| Formula | Symmetry | System | Functional | Remark | Result |
|---|---|---|---|---|---|
| monoclinic InGa₄NAs₄ (010) | Cm, no. 8 | film 5.9 angstroms in thickness | hybrid DFT (HSE06) | - | ionization energy 5.58 eV |
| HfCuSiAs | P4/nmm | (100) surface, 5.4 Å film | DFT (r2SCAN) | - | work function 4.74 eV |
| Sn2Ge2SeTe3 | R3m | neutral Se vacancy, 32-atom cell, from the pure elements | mBEEF | doubtful: it includes the strain energy of another functional's geometry | defect formation energy 2.51 eV |
| rhombohedral Cs₄KCuBi₂ | R-3m, no. 166 | - | DFT (PBEsol) | - | calculated band gap 0.19 eV |
| Hf4ZrTiN6 | P3 | neutral N interstitial, 36-atom cell, from the pure elements | PET-OMAD-S (machine-learned potential) | - | defect formation energy 2.92 eV |
| trigonal AcIrCoO₆ | P312, no. 149 | - | DFT (PBEsol) | doubtful: the average over energy may be far from the value at the Fermi level itself, and can even change the other way | density of states within about 0.4 eV of the Fermi level 0.637 states/eV per atom |
| rhombohedral Pt₃Se₄ | R-3m, no. 166 | selenium-site chlorine (site 2 of 2), 1 out of 16 | hybrid DFT (HSE06) | - | density of states within about 0.4 eV of the Fermi level 0.244 states/eV per atom |
| tetragonal Mn₂FeB₂ | P4/mbm, no. 127 | neutral vacant manganese site, 40-atom cell, chemical potentials of the pure elements | DFT (PBEsol) | - | defect formation energy 2.59 eV |
| monoclinic TaWS₂Se₂ | Cm, no. 8 | sheet, layer count 1 | optB88-vdW | - | calculated band gap 0.00 eV |
| cubic PdCuZnAl (110) | F-43m, no. 216 | film 10.6 angstroms in thickness | rev-vdW-DF2 | doubtful: it includes the strain energy of another functional's geometry | surface energy 1.37 J/m2 |
| tetragonal Cs₂HfBr₅I | I4mm, no. 107 | - | PET-OMat-S+D3(BJ) (machine-learned potential) | - | shear modulus (Hill average) 6.08 GPa; Young's modulus (Hill average) 15.61 GPa; elastic constant C11 21.00 GPa; elastic constant C12 5.69 GPa; elastic constant C13 9.54 GPa; elastic constant C33 16.93 GPa |
| MgVO3 | Cmcm | Co substituting for Mg, 1 in 6 | hybrid DFT (HSE06) | - | lattice constant a 5.268 Å; lattice constant b 10.07 Å; lattice constant c 5.222 Å; mean distance from the doped site to its 5 nearest neighbours 2.039 Å; change in volume per atom 0.227 % |
| orthorhombic ordered Mg₀.₅Cd₀.₅S (010) | Pna2₁, no. 33 | film 4.1 angstroms in thickness | DFT (r2SCAN) | - | calculated band gap 3.32 eV |
| orthorhombic VCoNi₂Si₅ (100) | Imm2, no. 44 | film 3.8 angstroms in thickness | DFT (PBEsol) | - | surface energy 1.91 J/m2 |
| monoclinic BaAg₂SiSTe₃ | Cm, no. 8 | silicon-site boron, 1 out of 4 | DFT (r2SCAN) | - | substitution energy 1.30 eV |
| cubic SrTiO₃ | Pm-3m, no. 221 | titanium-site iridium, 1 out of 8 | PBE0 | - | calculated gap between filled and empty levels 1.630 eV; net spin moment of the cell 1 μB; largest spin moment on one atom 0.673 μB |